Calculated properties

- GaAlO3 [#33]: r2SCAN meta-GGA frequency of the highest polar LO mode 882 1/cm
- MgBe2S3 [#9]: r2SCAN meta-GGA frequency of the highest polar LO mode 621 1/cm
- ThCu2P2 [#164]: r2SCAN meta-GGA frequency of the highest polar LO mode 297 1/cm
- CsCuS4 [#19]: r²SCAN and r²SCAN+rVV10 frequency of the highest polar LO mode 485 1/cm
- BaAsF5 [#2]: r2SCAN meta-GGA frequency of the highest polar LO mode 642 1/cm
- rhombohedral LaWN3: r2SCAN meta-GGA frequency of the highest polar LO mode 825 1/cm
- HoCrTeO6 [#163]: r²SCAN+U and HSE06 frequency of the highest polar LO mode 749 1/cm
- β-Li3PO4: r2SCAN meta-GGA frequency of the highest polar LO mode 1138 1/cm
- BeSiAsP [#9]: r2SCAN meta-GGA frequency of the highest polar LO mode 596 1/cm
- In2IrO6 [#136]: PBEsol+U frequency of the highest polar LO mode 681 1/cm
- Ba2SnS4 [Ama2]: r²SCAN and r²SCAN+rVV10 frequency of the highest polar LO mode 367 1/cm
- Ba2OBr2 [#72]: r²SCAN and r²SCAN+rVV10 frequency of the highest polar LO mode 410 1/cm
- Ga2Te2S [#44]: r²SCAN and r²SCAN+rVV10 frequency of the highest polar LO mode 403 1/cm
- spherocobaltite (CoCO3): r²SCAN+U and HSE06 frequency of the highest polar LO mode 1574 1/cm
- Y3MnAlS7 [#173]: r²SCAN and HSE06 frequency of the highest polar LO mode 499 1/cm
- Zr2TiSnO8 [#3]: r2SCAN meta-GGA frequency of the highest polar LO mode 788 1/cm